Crystal & Case & Method & Remark & Transition-state energy relative to the adsorbed reactant [eV] \\
\hline
reaction Ru(cod)* → Ru* + cod* on Ru(0001) & cod: 1,5-cyclooctadiene & RPBE//rev-vdW-DF2 & DFT didn't follow the whole path & 1.55 \\
the reaction SiH3* → SiH2* + H* on Mo(111) & - & optB88-vdW//rev-vdW-DF2 & the same calculation in rev-vdW-DF2 missed its lab check & 0.29 \\